- Nb3MoC4 [Pm-3m]: r²SCAN modulus of rigidity 207 GPa, Young's modulus 511 GPa
- hexagonal KC6 [P6/mmm, No. 191]: r²SCAN average volume per atom 12.2 Å^3/atom
- monoclinic Fe2Se3S [Pc, No. 7], metal: Al: r2SCAN+rVV10 onset voltage of reduction relative to aluminum 0.79 V, first-step Al uptake capacity 141 mAh/g
- Mg13GeO12 [P63/mmc]: r²SCAN magnetization M 0.00 μB/atom
- hexagonal trifluorosulfonium tetrafluoroborate [P63mc, No. 186]: HSE06+D3 theoretical band gap 7.92 eV
- trigonal ScSnSe3 [P-31m, No. 162]: r2SCAN+rVV10 modulus of rigidity 13 GPa, Young's modulus 33 GPa
- tetragonal BiAlSe2 [I4/mcm, No. 140]: r²SCAN mass per unit volume 5.97 g/cm3, signed distance to the hull of all other phases (positive above) 336 meV/atom, energy of cohesion 3.16 eV/atom, DOS at EF 0.31 per eV per atom
- L12 Fe3Pd: r²SCAN mass per unit volume 8.73 g/cm3, signed distance to the hull of all other phases (positive above) 89 meV/atom, energy of cohesion 4.50 eV/atom, DOS at EF 0.95 per eV per atom